Simulation summary

rhombohedral Sc₃MoO₆ (21-31) surface (No. 148) by r2SCAN+U => adsorption energy of H on an anion -0.76 eV
orthorhombic NaLaTi₂O₆ (sodium lanthanum titanate) (No. 26) by r²SCAN => density 5.06 g/cm³, energy above competing phases -23 meV/atom, cohesive energy 6.48 eV/atom
V2Fe3Co4Pd9 (P4/mmm), (109) surface by r²SCAN => work function 4.9 eV
triclinic (H₃O)₈Sn₃(XeCl₄)Cl₂₀·32H₂O (No. 2), spin polarization neglected by r2SCAN+rVV10 => density 1.97 g/cm³, cohesive energy 3.35 eV/atom
monoclinic Lu₂GeO₅ (No. 15) by r²SCAN => shear modulus 55 GPa, Young's modulus 136 GPa
hexagonal BaO (barium monoxide) (No. 194) by HSE06 => calculated band gap 3.7 eV; vs measured: BaO (Fm-3m): band gap 4.2 eV (single crystal)
hexagonal ScNb₃O₆ (No. 182) by TASK => calculated excess of the least direct gap over the band gap in TASK 0.00 eV
Mo2GeC (P63/mmc), (10-10) surface by r²SCAN => surface energy 1.4 J/m²